DD-PBE0 on HSE06 geometries gives the F_i–S_Si complex in Si-I (charge 0, spin 1/2, about Cs symmetry, nucleus: Si with 4 Si at 2.36 to 2.37 Å, 5.88 Å from the atom with the most spin, mean of 3 alike) (remark: probably depends on the cell's size; sensitive to the k-mesh; the isotropic part lacks core polarization) an isotropic ²⁹Si hyperfine coupling a of -19.5 MHz and an axial ²⁹Si hyperfine coupling b (A∥ = a + 2b) of -0.30 MHz.
PBEsol on HSE06 geometries gives Ca on Si's site in 4H-SiC (P63mc) (4H polytype, charge 0, spin 1, on the quasi-cubic site of Si, about Cs symmetry, nucleus: Si with 4 C at 1.86 to 1.91 Å, 1.86 Å from the atom with the most spin, mean of 4 alike) (remark: the isotropic part lacks core polarization) an isotropic ²⁹Si hyperfine coupling a of 8.50 MHz and an axial ²⁹Si hyperfine coupling b (A∥ = a + 2b) of 0.18 MHz.
DFT-HSE06 predicts that Os on Si's site in β-Si3N4 (P63/m) (charge -1, spin 1/2, about Cs symmetry, nucleus: Si with 4 N at 1.67 to 1.78 Å, 2.71 Å from the atom with the most spin) (remark: the isotropic part lacks core polarization) has an isotropic ²⁹Si hyperfine coupling a of -3.07 MHz and an axial ²⁹Si hyperfine coupling b (A∥ = a + 2b) of -1.45 MHz.
PBEsol on HSE06 geometries predicts that the Zr_Si–Al_Si complex in alpha-quartz SiO2 (charge 0, spin 1/2, about C1 symmetry, nucleus: Si with 4 O at 1.60 to 1.62 Å, 4.78 Å from the atom with the most spin) (remark: HSE06, which gave the structure, may spread the hole too far; the isotropic part lacks core polarization) has an isotropic ²⁹Si hyperfine coupling a of 1.13 MHz and an axial ²⁹Si hyperfine coupling b (A∥ = a + 2b) of -0.12 MHz.
PBEsol on HSE06 geometries gives the F_i–B_Si complex in zinc-blende Si0.5Ge0.5 (No. 216) (an ordered alloy, charge -1, spin 1/2, about C3v symmetry, nucleus: Si with 4 Ge at 2.40 to 2.41 Å, 5.97 Å from the atom with the most spin, mean of 6 alike) (remark: this charge is never the stable one; probably depends on the cell's size; the isotropic part lacks core polarization) an isotropic ²⁹Si hyperfine coupling a of -10.9 MHz and an axial ²⁹Si hyperfine coupling b (A∥ = a + 2b) of -0.45 MHz.
DD-PBE0 on HSE06 geometries predicts that the Va_Si–Va_O complex in zircon (ZrSiO4) (charge -3, spin 1/2, about Cs symmetry, nucleus: Si with 4 O at 1.62 Å, 3.65 Å from the atom with the most spin) (remark: the isotropic part lacks core polarization) has an isotropic ²⁹Si hyperfine coupling a of -20.7 MHz and an axial ²⁹Si hyperfine coupling b (A∥ = a + 2b) of -1.04 MHz.